First-principles data

Cd4CaSrAs4 (space group #12) by PET-OMAD-S (machine-learned potential) -> VRH shear modulus G 28.94 GPa, VRH Young's modulus 73.07 GPa, Poisson's ratio (Voigt–Reuss–Hill average) 0.263, isotropic aggregate VP 3.870 km s⁻¹, shear sound speed (polycrystalline) 2.196 km s⁻¹, Debye temperature from elastic constants 251.1 K
Nb2SrLiO6 (space group #65) by MACE-MPA-0 (machine-learned potential) -> VRH shear modulus G 80.62 GPa, VRH Young's modulus 205.9 GPa, Poisson's ratio (Voigt–Reuss–Hill average) 0.277, isotropic aggregate VP 7.322 km s⁻¹, shear sound speed (polycrystalline) 4.067 km s⁻¹, Debye temperature from elastic constants 576.1 K
Cu (space group Fm-3m) by DFT (LDA) (remark: doubtful) -> VRH shear modulus G 65.77 GPa, VRH Young's modulus 177.7 GPa, c11 243.4 GPa, c12 175.9 GPa, c44 102.5 GPa, Poisson's ratio (Voigt–Reuss–Hill average) 0.351; vs experiment: shear modulus 48 GPa (polycrystal, 293 K), Young's modulus 125 GPa (annealed), C11 168.4 GPa (cubic, single crystal, 298 K), C12 121.4 GPa (cubic, single crystal, 298 K), C44 75.5 GPa (fcc, single crystal, 298 K), Poisson's ratio 0.35 (annealed)
Al2PAs (space group P3m1), on the lattice of Ga2PAs by PET-OMAD-S (machine-learned potential) -> VRH shear modulus G 38.22 GPa, VRH Young's modulus 98.89 GPa, c11 137.7 GPa, c12 61.48 GPa, c13 41.60 GPa, c33 154.0 GPa
rutile-type ZrO2 by DFT-PBEsol -> VRH shear modulus G 93.22 GPa, VRH Young's modulus 243.6 GPa, c11 252.4 GPa, c12 184.5 GPa, c13 149.6 GPa; vs experiment: ZrO2 (baddeleyite, P21/c): shear modulus 97 GPa; ZrO2 (phase not stated): Young's modulus 190 GPa (298 K)
WMoTe4 (space group P-6m2) by rev-vdW-DF2 -> VRH shear modulus G 31.72 GPa, VRH Young's modulus 74.93 GPa, c11 125.6 GPa, c12 27.82 GPa, c13 11.23 GPa
AlCoFe2 (space group #123) by MACE-MPA-0 (machine-learned potential) (remark: doubtful: it relaxed to a cell whose proportions differ from the given one's by over 8%) -> VRH shear modulus G 67.61 GPa, VRH Young's modulus 176.2 GPa, c11 208.5 GPa, c12 134.2 GPa, c13 136.6 GPa, c33 148.3 GPa
InScO3 (space group #12) by MACE-MPA-0 (machine-learned potential) -> VRH shear modulus G 43.38 GPa, VRH Young's modulus 118.2 GPa